## regular O atom near the interface of SiO2 on Si0.75Ge0.25(001) strained to Si, 0.5 Å into the amorphous SiO2 from interface 1, total charge +1, reaction: H in a bond of the channel → H on the interface's O
HISS + transition-state theory with a kT/h prefactor results
remark: one path at one site in one model; not checked against measurements
log10 of the reverse-reaction rate per second with zero-point vibrational energy correction, 125 °C: -3.5
log10 of the reverse-reaction rate per second with zero-point vibrational energy correction, 400 °C: 3.4

## HfO2 (Pca21, #29), Si_Hf, q = -2, point group C1
PBEsol at r2SCAN's lattice results
shortest Si–O bond length at the defect: 1.776 Å